Simulation summary

At the HSE06 level, near-interface N_O in an a-SiO2/a-InGaZnO4 stack (at a depth of 0.8 Å in amorphous InGaZnO4 from interface 1, with 1 Ga, 1 In and 1 Si nearest neighbors) (remark: one site in one model; a metastable level; the glass itself may hold the carrier; includes a wider rearrangement of the stack; not converged with the cell's size; an unsure charge correction; this method missed its lab check) shows a defect level (+5/0) above EV of a-InGaZnO4 of 2.25 eV, a defect level (+4/+3) above EV of a-InGaZnO4 of 1.99 eV, a depth of the (+4/+3) defect level below the conduction band edge of amorphous InGaZnO4 of 0.63 eV, a defect level (+4/+3) above EV of a-SiO2 of 2.37 eV and a depth of the (+4/+3) defect level below the conduction band edge of amorphous SiO2 of 5.10 eV.